formula & symmetry & case & functional & remark & result \\
\hline
SnSiO4 & P-421m & (100) surface, 8.9 Å film & DFT (LDA) & - & electron affinity 6.0 eV \\
SiGe & R-3m & phosphorus replacing germanium (P$_\text{Ge}$) (next to 4 Ge), on 1 of 16 sublattice sites & DFT (r2SCAN) & - & energy of substitution 0.5 eV \\
LiZrTa & P6$_3$/mmc & - & DFT (PBE) & - & unit-cell edge length a 4.758 angstrom; lattice parameter c 5.560 angstrom; D$_{calc}$ 8.505 g/cm³; avg. NN distance r$_{NN}$ 2.758 angstrom; closest atom–atom distance 2.747 angstrom \\
CsZr2As2 & I4/mmm & (100) surface, 9.1 Å film & DFT (PBE) & - & E$_{vac}$ − E$_F$ 3.4 eV \\
L12 Fe$_3$Pt & Pm-3m & (111) slab, 6.4-Å-thick slab & DFT (PBEsol) & - & avg. NN distance r$_{NN}$ 2.574 angstrom; film thickness measured between the outermost atomic centers 4.293 angstrom; closest atom–atom distance 2.557 angstrom \\
Cd$_{12}$S$_9$Te$_2$Se & P31m & - & PET-OMat-S (machine-learned potential) & - & G$_{Hill}$ 15.98 GPa; aggregate Young's modulus Y (VRH) 43.13 GPa; max. Γ phonon freq. (computed cell) 274.5 cm^-1; E$_{mix}$ (ref. Cd$_4$S$_3$Se and Cd$_4$S$_3$Te, both P3m1) -0.367 meV atom⁻¹; VRH Poisson's ratio 0.350; polycrystalline longitudinal elastic wave velocity v$_l$ 3.768 km s⁻¹ \\
AgGaSeTe & Cm & (010) slab, 7.9-Å-thick slab & DFT (PBEsol) & - & theoretical band gap 0.0 eV \\
rock-salt ScSe & Fm-3m & - & PW91 & - & theoretical band gap 0.0 eV \\
dyscrasite (Ag$_3$Sb) & Pmm2 & - & DFT (PBEsol) & - & electronic DOS in a window of about ±0.4 eV centered on the Fermi energy 0.266 states/eV per atom \\
Hf$_4$ZrSe$_{10}$ & C2/m & 2D slab, 1 monolayer & rev-vdW-DF2 & - & hole effective mass (harmonic mean over directions) 0.175 m₀ \\
HfNbAlC & P-3m1 & (10-10) slab, 11.1-Å-thick slab & DFT (r2SCAN) & doubtful: it includes the strain energy of another functional's geometry & γ$_{surf}$ 2.7 J/m2 \\
TiWCS & P-6m2 & Ta substituting for W, 1 in 8 & DFT (PBE) & - & electronic DOS in a window of about ±0.4 eV centered on the Fermi energy 0.430 states/eV per atom \\
Fe$_2$PtPd & Pmmm & (110) slab, 8.7-Å-thick slab & EAM (force field) & - & γ$_{surf}$ 2.0 J/m2 \\
Ta2AsP & Imm2 & (010) surface, 6.8 Å film & DFT (PBEsol) & - & E$_{vac}$ − E$_F$ 4.8 eV \\
Y$_2$TaNbO$_8$ & C2 & neutral yttrium vacancy (V$_\text{Y}$) (site 1 of 2), 24 atoms per supercell, pure elements as reference & SCAN & doubtful: it includes the strain energy of another functional's geometry & formation enthalpy 15.8 eV \\
BaCu$_2$As$_2$ & I4/mmm & antimony replacing arsenic (Sb$_\text{As}$), on 1 of 10 sublattice sites & DFT (r2SCAN) & - & energy of substitution 0.3 eV \\